CaMgAg2Sb2 in Pm was studied in r2SCAN, where its mean Bader basin volume V_Bader of Ca equals 14.2 Å^3, its mean Bader basin volume V_Bader of Mg equals 7.3 Å^3, its mean Bader basin volume V_Bader of Ag equals 25.4 Å^3 and its mean Bader basin volume V_Bader of Sb equals 37.8 Å^3.

Within r²SCAN+U, AgCuF3 in C2/m is found to have a mean Bader basin volume V_Bader of Ag of 18.2 Å^3, a mean Bader basin volume V_Bader of Cu of 8.9 Å^3 and a mean Bader basin volume V_Bader of F of 12.3 Å^3.